compound & symmetry & case & method & remark & result \\
\hline
HfZr2Se6 & P-31m & P-31m configuration, 33% heteroatomic pairs & r2SCAN0 & - & theoretical energy band gap 1.96 eV \\
1T-PdSe2 & - & uniaxial [1-100] strain of +2% & r2SCAN-L & - & reflectivity at 589 nm 69.64 %; optical constant n at 589 nm 2.589; optical extinction coefficient at a wavelength of 589 nm 4.607; optical constant n at 193 nm 1.666; optical extinction coefficient at a wavelength of 193 nm 0.795 \\
NiSnPd3Al & P-6m2 & - & DFT-HSE06 & doubtful: it includes the strain energy of another functional's geometry & formation enthalpy -0.64 eV per atom \\
Cd3Hg2S4Se & Imm2 & - & PET-MAD-S 1.6 (machine-learned potential) & without LO-TO splitting & highest Γ-point phonon frequency 244 cm-1 \\
ZrVSb & I4/mmm & - & PET-MAD-S 1.6 (machine-learned potential) & - & stiffness matrix element C44 25.01 GPa; Poisson's ratio νH in the Hill approximation 0.370; speed of sound (longitudinal, polycrystalline) 4.557 km/s; isotropic aggregate VS 2.070 km/s; Debye temperature derived from elastic moduli 258.2 K \\
CaCd & Fd-3m & - & DFT-HSE06 & doubtful: it includes the strain energy of another functional's geometry & total energy with respect to the Pnma structure 84.65 meV per atom \\
W2SO5 & P4mm & +1.2% shear strain between [001] and [110] & DFT-PBEsol & doubtful: it relaxed to a cell whose proportions differ from the given one's by over 8% & theoretical energy band gap 0.42 eV \\
SrSc2FeO6 & R-3 & - & PET-OMat-S (machine-learned potential) & - & volume 13.5 A^3/atom \\